Computed values

a capacitor stack at 0 V (film: wurtzite Al<sub>0.67</sub>Sc<sub>0.33</sub>N (0001), both electrodes: Ru (0001)) (8 cation planes thick, ordered alloy with zigzag chains of the rarer cation, hcp Ru strained to fit the film, abrupt single-domain model, polarized from bottom to top, with one N moved from the film's outermost layer into the electrode at the bottom interface, one per 83 Å², neutral cell, planes counted from the interface that the polarization points away from) was studied in r²SCAN+rVV10 (remark: not checked against measurements), where its defect-induced band-edge shift in cation plane 1 (referenced to E<sub>F</sub>) equals -0.10 eV, its defect-induced band-edge shift in cation plane 2 (referenced to E<sub>F</sub>) equals 0.01 eV, its defect-induced band-edge shift in cation plane 3 (referenced to E<sub>F</sub>) equals 0.05 eV, its defect-induced band-edge shift in cation plane 4 (referenced to E<sub>F</sub>) equals 0.04 eV, its defect-induced band-edge shift in cation plane 5 (referenced to E<sub>F</sub>) equals 0.02 eV and its defect-induced band-edge shift in cation plane 6 (referenced to E<sub>F</sub>) equals 0.01 eV.